At the GGA-PBEsol level, AlLa₃O₆ (Cmc2₁) (remark: doubtful) shows a hole mass (harmonic mean over directions) of 2.090 m_e.
According to TPSS, Ta₂ScYO₈ (P2) (remark: doubtful) has a hole mass (harmonic mean over directions) of 2.855 m_e.
At the PBE+D3(BJ) level, BiSbSe₂Te (R3m) shows a hole mass (harmonic mean over directions) of 0.127 m_e, a shear modulus (Hill average) of 24.60 GPa, a Young's modulus (Hill average) of 61.14 GPa, an elastic constant C11 of 83.41 GPa and an elastic constant C12 of 24.13 GPa.
According to r2SCAN+D3(BJ)-ATM, Zn₃Cd₂MgO₆ (Cm) has a hole mass (harmonic mean over directions) of 0.679 m_e and an energy of mixing from MgZnO2 and CdZnO2 in the R3m structure of -3.157 meV/atom.
According to GGA-PBE, CsKAgSbCl6 (F-43m) has a hole mass (harmonic mean over directions) of 0.420 m_e and a highest zone-centre vibration of the computed cell of 258.3 cm⁻¹.
According to SCAN, ordered W₀.₂₅Mo₀.₇₅Se₀.₂₅S₀.₂₅Te₁.₅ (Pm) has a hole mass (harmonic mean over directions) of 1.780 m_e.
According to rev-vdW-DF2, a two-dimensional structure of ZrHf₂S₂Se₄ (Cm) (1 layer) has a hole mass (harmonic mean over directions) of 0.184 m_e.
At the r²SCAN level, GaBAs₂ (P4̄m2) shows a hole mass (harmonic mean over directions) of 0.172 m_e.
According to r2SCAN+D3(BJ), cubic CdTe has a hole mass (harmonic mean over directions) of 0.208 m_e, a shear modulus (Hill average) of 13.93 GPa, a Young's modulus (Hill average) of 37.66 GPa, an elastic constant C11 of 53.22 GPa, an elastic constant C12 of 36.82 GPa and an elastic constant C44 of 19.88 GPa. Measurements on CdTe (F-43m) find a hole mass of 0.63 m_e (zincblende, 300 K), a shear modulus of 14.2 GPa, a Young's modulus of 37 GPa (zincblende), a C11 of 53.5 GPa (cubic), a C12 of 36.1 GPa and a C44 of 19.94 GPa (zincblende, 298 K).
At the GGA-PBEsol level, Ga₉InAl₂N₁₂ (Cm) shows a hole mass (harmonic mean over directions) of 0.451 m_e and an energy of mixing from InGa3N4 and AlGa3N4 in the Cm structure of -7.328 meV/atom.
According to GGA-PBE, ordered KCl₀.₆Br₀.₄ (C2/m) has a hole mass (harmonic mean over directions) of 1.908 m_e, a shear modulus (Hill average) of 8.64 GPa, a Young's modulus (Hill average) of 21.87 GPa, a Poisson's ratio (Hill average) of 0.266 and a longitudinal speed of sound in a polycrystal of 3.473 km/s.
According to rev-vdW-DF2, a two-dimensional structure of BAs (P3m1) (3 layers) (remark: doubtful) has a hole mass (harmonic mean over directions) of 0.146 m_e.
According to PBE+D3(BJ), Na2Li2SeS3 (P3m1) has a hole mass (harmonic mean over directions) of 1.421 m_e.
According to GGA-PBE, ordered Cs₀.₅Rb₀.₅Sn₂Cl₂.₅Br₂.₅ (P1) (remark: doubtful) has a hole mass (harmonic mean over directions) of 3.037 m_e.
At the GGA-PBEsol level, MoHfGa₂O₈ (Cm) (remark: doubtful) shows a hole mass (harmonic mean over directions) of 3.804 m_e.
According to PBEsol+D3(BJ), a two-dimensional structure of MgGeBr₆ (R3) (2 layers) (remark: doubtful) has a hole mass (harmonic mean over directions) of 0.979 m_e.
According to GGA-PBEsol, Cs2Mg2Cl3I3 (Pm) has a hole mass (harmonic mean over directions) of 0.742 m_e.
According to GGA-PBE, ordered Mg₀.₅Zn₀.₅Al₂O₄ (F4̄3m) (remark: doubtful) has a hole mass (harmonic mean over directions) of 1.066 m_e.
According to PBE+D3(BJ), SbAs7S12 (Pm) (remark: doubtful) has a hole mass (harmonic mean over directions) of 0.693 m_e.
At the GGA-PBEsol level, Ag3NbO4 (C2/c) (remark: doubtful) shows a hole mass (harmonic mean over directions) of 1.541 m_e.
At the GLLB-SC level, Cd3SSeTe (Cm) (remark: doubtful) shows a hole mass (harmonic mean over directions) of 0.253 m_e.
At the PBE+D3(BJ) level, BiSbI₆ (P312) shows a hole mass (harmonic mean over directions) of 0.915 m_e, a shear modulus (Hill average) of 6.21 GPa, a Young's modulus (Hill average) of 15.73 GPa, an elastic constant C11 of 25.96 GPa and an elastic constant C12 of 8.06 GPa.
According to PBE+D3(BJ), ZnIn2S4 (P63mc) (remark: doubtful: the gap is so narrow that the bands may be inverted) has a hole mass (harmonic mean over directions) of 0.355 m_e.
According to r²SCAN, ordered AlAs₀.₅Sb₀.₅ (R3m) has a hole mass (harmonic mean over directions) of 0.227 m_e.
At the DFT-LDA level, Mo₃S₅Se (Cm) shows a hole mass (harmonic mean over directions) of 0.706 m_e.
At the PBE+D3(BJ) level, a two-dimensional structure of Sn₃S₂Se₄ (C2/m) (1 layer) shows a hole mass (harmonic mean over directions) of 0.410 m_e.
According to DFT-LDA, a sheet of ZnPS3 (C2/m) (1 layer) has a hole mass (harmonic mean over directions) of 0.466 m_e.
At the GGA-PBEsol level, Pb₂SrF₆ (P3̄m1) (remark: doubtful) shows a hole mass (harmonic mean over directions) of 4.837 m_e.
According to LAK, CaZrO3 (P3m1) (remark: doubtful) has a hole mass (harmonic mean over directions) of 2.463 m_e.
According to MS2, TiHf₂SnO₈ (P3m1) has a hole mass (harmonic mean over directions) of 1.642 m_e.
At the r2SCAN+D3(BJ) level, a two-dimensional structure of Ge₂CO₂ (I4̄m2) (3 layers) (remark: doubtful) shows a hole mass (harmonic mean over directions) of 0.527 m_e.
According to LDA+U, Na2CrO4 (Cmcm) has a hole mass (harmonic mean over directions) of 3.018 m_e.